When P1 Rh1 Se1 (Pca2$_{1}$, orthorhombic) is calculated with r²SCAN shifted to the HSE06 gap, the long-wavelength refractive index is 3.93, the ion-clamped dielectric constant is 15.4, the refractive index n (λ = 589 nm) is 5.00, the birefringence Δn at long wavelengths is 0.076, the 589 nm birefringence is 0.337 and the absorption threshold for vertical transitions at α = 1 μm⁻¹ is 2.20 eV. We ran r²SCAN+rVV10 shifted to the HSE06 gap on Ca1 Rb1 S4 V1 (P2$_{1}$/m, monoclinic) and found that its long-wavelength refractive index is 2.33, its ion-clamped dielectric constant is 5.44, its refractive index n (λ = 589 nm) is 2.58, its birefringence Δn at long wavelengths is 0.091, its 589 nm birefringence is 0.158 and its absorption threshold for vertical transitions at α = 1 μm⁻¹ is 2.69 eV.